DFT results

crystal & symmetry & system & functional & remark & result \\
\hline
tetragonal OPoTh & No. 129 & atomically thin sheet, N = 2 layers & r2SCAN+D3(BJ) & - & mean distance to the nearest neighbour 2.726 Å; height between the outermost atoms 15.24 Å; mean spacing of the layers 9.125 Å \\
Fe$_7$Ni$_2$ & - & (0001) surface slab, approx. thickness: 7 Å, orientation: {111} (parent cubic basis), substitution: Ru for outermost Fe & DFT-PBEsol & - & mean distance to the nearest neighbour 2.358 Å; height between the outermost atoms 6.179 Å; distance from a replaced site to the nearest atom of the rest of the film 2.360 Å \\
MnIr4 & I4/m & (110) surface, 8.5 Å film & DFT-r2SCAN & not the ground state & mean distance to the nearest neighbour 2.565 Å; distance between the film's outermost nuclei 7.255 Å; shortest distance between two atoms 2.548 Å \\
Ta7Cr6 & R-3m & (10-11) surface, 8.4 Å film & DFT-r2SCAN & - & mean distance to the nearest neighbour 2.484 Å; distance between the film's outermost nuclei 7.495 Å; shortest distance between two atoms 1.893 Å \\
orthorhombic Al$_2$CuPd$_6$(001) surface & No. 69 & 6.1 Å thick film & DFT-r2SCAN & - & mean distance to the nearest neighbour 2.530 Å; distance between the film's outermost nuclei 4.051 Å; shortest distance between two atoms 2.528 Å \\
cubic AsNi$_2$(111) surface & No. 225 & 12.5 Å thick film & DFT-r2SCAN & - & mean distance to the nearest neighbour 2.288 Å; distance between the film's outermost nuclei 9.894 Å; shortest distance between two atoms 2.234 Å \\
FeNb2O6 & C2/m & (010) surface, 3.7 Å film & DFT-HSE06 & - & mean distance to the nearest neighbour 1.842 Å; distance between the film's outermost nuclei 2.192 Å; shortest distance between two atoms 1.777 Å \\
Ti2Rh6B & Fm-3m & (111) surface, 18.0 Å film & DFT-r2SCAN & - & mean distance to the nearest neighbour 2.171 Å; distance between the film's outermost nuclei 15.79 Å; shortest distance between two atoms 2.002 Å \\
hexagonal Co$_3$Sc$_2$Si(10-10) surface & No. 194 & 8.6 Å thick film & DFT-PBEsol & - & mean distance to the nearest neighbour 2.438 Å; distance between the film's outermost nuclei 7.226 Å; shortest distance between two atoms 2.310 Å \\
Sr5Si4 & - & (010) film, about 7 Å thick, with Ca for the outermost Sr & DFT-PBEsol & - & mean distance to the nearest neighbour 2.830 Å; height between the outermost atoms 4.643 Å; distance from a replaced site to the nearest atom of the rest of the film 3.100 Å \\
hexagonal Mg$_3$Pd(11-20) surface & No. 194 & 6.9 Å thick film & DFT-r2SCAN & - & mean distance to the nearest neighbour 2.660 Å; distance between the film's outermost nuclei 4.965 Å; shortest distance between two atoms 2.534 Å \\
HgTl & - & (110) film, about 11 Å thick, with Li for the outermost Hg & DFT-PBEsol & - & mean distance to the nearest neighbour 2.989 Å; height between the outermost atoms 7.442 Å; distance from a replaced site to the nearest atom of the rest of the film 2.904 Å \\